DFT results

Task: estimate the binary-encounter-Bethe (BEB) theory on Hartree-Fock orbitals with an ωB97M-V threshold result for gaseous MoO2ClI (name: chloroiododioxomolybdenum) (remark: not checked against measurements; Hartree-Fock's electronic state may differ from DFT's).
Answer: maximum total ionisation cross section by electron impact 13.4 Å² and position of the maximum in the electron ionisation cross-section 76 eV

Task: estimate the PBEsol with a finer k-mesh on r2SCAN+rVV10 geometries result for a BaTiO3(001) thin-film capacitor (polar tetragonal P4mm phase) with Ru-terminated RuAl(001) electrodes at zero bias (short circuit) (16 cation planes thick, ending in TiO2 below and BaO above, CsCl-type RuAl strained to fit the film, abrupt single-domain model) (remark: not checked against measurements; the electrode is strained by up to 5.9%).
Answer: energy of the up-polarized state relative to the down-polarized state 0.19 J/m^2

Task: estimate the ωB97X-D3(BJ) result for gaseous SbS2 (name: antimony disulfide).
Answer: mode 1 harmonic frequency (3 modes sorted low to high) 132 cm^-1, mode 2 harmonic frequency (3 modes sorted low to high) 416 cm^-1 and mode 3 harmonic frequency (3 modes sorted low to high) 469 cm^-1

Task: estimate the r2SCAN+rVV10 result for a free-standing (101) film of 4 cation layers cut from anatase (I41/amd) TiO2 (2×1 cell, with 5 H2O taken up on each face per 39 Å² cell) (remark: not checked against measurements).
Answer: cation interlayer relaxation Δd_1,2 vs. bulk (counted from the surface inward, top and bottom averaged) 0.1 % and cation interlayer relaxation Δd_2,3 vs. bulk (counted from the surface inward, top and bottom averaged) -0.3 %

Q: What does ωB97M-V//ωB97X-D3(BJ) give for the gas-phase DI channel e⁻ + PtBr3 → 2e⁻ + PtBr2⁺ + Br (remark: not checked against measurements; a ground state's spin is unsure)?
A: The thermochemical threshold Eth(0 K) is 11.55 eV.

Task: estimate the DFT (r2SCAN) result for AlN (P63mc) (wurtzite structure, under a constant hydrostatic pressure of 8 GPa, in tension along [2-1-10], other stresses relaxed, stress and strain counted from the hydrostatic state).
Answer: transverse strain perpendicular to the loading direction and to [0001] at 13.8% tensile strain -5.2 %, transverse strain perpendicular to the loading direction and to [0001] at 14.4% tensile strain -5.4 % and transverse strain perpendicular to the loading direction and to [0001] at 14.7% tensile strain -5.4 %

Q: What does r2SCAN+rVV10 give for the ligand transfer O* + PCl3 → O-PCl2* + Cl*, which hands Cl to a top Mo atom (originally bonded to 6 O) on unmodified α-MoO3(010) surface (A = 1.29 nm² per surface cell) (remark: not checked against measurements; a structure isn't fully relaxed; its electronic state is in doubt; the slab may be too thin)?
A: The reaction energy with the separated reactants as the zero of energy is -0.21 eV.

Task: estimate the optB88-vdW//r2SCAN+rVV10 result for tricarbonyl(cycloheptatriene)molybdenum adsorbed on a full inhibitor layer of acetic acid (bound by AcOH → C2H3O2* + ½ H2; 5.6 per nm²) on bare TiN(100) (1.78 nm² cell) (remark: not checked against measurements).
Answer: molecular adsorption energy, E(surface + molecule) − E(surface) − E(molecule) -0.75 eV

Task: estimate the RPBE//r2SCAN+rVV10 result for the reaction 1/2 H2(g) → H(surface) on initially clean Al(100) after adsorption of 25.1 H atoms per nm² (A = 1.27 nm² per surface cell) (remark: r2SCAN+rVV10 missed its lab check; a rebuilt layer, which a real surface needn't reach).
Answer: cumulative average reaction energy up to this coverage, starting from zero 0.15 eV and incremental reaction energy, averaged from 18.9 per nm² up to this coverage 0.14 eV

Q: What does r2SCAN+rVV10 give for wurtzite Al0.75Sc0.25N with Mg on 4.17% of the cation sites and Hf on 4.17% of the cation sites (stress-free, one quasi-random Al32Sc12Hf2Mg2N48 cell, single domain) (remark: not checked against measurements)?
A: The piezoelectric constant e33 is 2.39 C/m2, the piezoelectric constant e31 is -0.72 C/m2, the piezoelectric constant e15 is -0.28 C/m2 and the effective e31 of a clamped film is -2.12 C/m2.

Q: What does HISS give for an O vacancy near the interface of amorphous SiO2 on amorphous InGaZnO4 (model 2) (6.6 Å into the amorphous InGaZnO4 from interface 1) (remark: one site in one model; the glass itself may hold the carrier; a nearby site is lower; a lower state of another sort isn't counted; a lower structure may be missing; the same calculation in HSE06 missed its lab check)?
A: The (+2/0) charge transition level above the VBM of amorphous InGaZnO4 is 2.83 eV.

Task: estimate the hybrid DFT (HSE06) result for an oxygen interstitial next to a hafnium-on-indium substitution in IGZO (InGaZnO4) (No. 10) (Ga and Zn ordered in rows, charge 0, spin 1/2, on the In site with 6 O at a mean 2.19 Å, about Cs symmetry, nucleus: Ga with 5 O at 1.87 to 2.16 Å, 4.45 Å from the atom with the most spin, mean of 2 alike) (remark: this charge is never the stable one; the isotropic part lacks core polarization).
Answer: ⁶⁹Ga principal hyperfine coupling constant (smallest in magnitude) -1.57 MHz, intermediate-magnitude principal value of the ⁶⁹Ga hyperfine tensor -2.13 MHz and largest-magnitude principal value of the ⁶⁹Ga hyperfine tensor -2.23 MHz